Compound, System, Method, Remark, ¹⁷O NMR quadrupolar coupling parameter C_Q [MHz]
"InGaZnO4 (amorphous, quench rate = 3 K/ps)", "O atom (bonded to 1 In, 2 Ga and 1 Zn; 2.99 Å from the defect) at an O vacancy holding one H (charge +1; as H on metal; the missing O was bonded to 3 Ga; nearest metals Ga at 1.6 Å, Ga at 2.1 Å, Ga at 2.7 Å, Ga at 2.8 Å and In at 3.3 Å)", LAK on r²SCAN geometries, such values missed their lab check; a learned potential made the glass; includes a lasting rearrangement of the glass, -2.28